Calculated properties

With r²SCAN, we obtain for TlFeS2 (C2/m) (remark: not the ground state; doubtful) a mean distance from Tl to its 6 nearest neighbours of 3.224 Å.